Computed values

[DFT-r2SCAN] Al5PdRhCa (Imm2, no. 44): absorption cross section per unit volume of a small sphere in water from 400 to 700 nm = 21 μm²/μm³, absorption cross section per unit volume of a small sphere in water from 700 to 1350 nm = 4.7 μm²/μm³
[r²SCAN+rVV10] Li2TlAlSe4 (I-4): E above hull = 0.0 meV per atom, cohesion energy = 3.50 eV atom⁻¹, volumetric mass density = 4.70 g cm⁻³, formation energy per atom including spin-orbit coupling = -0.982 eV atom⁻¹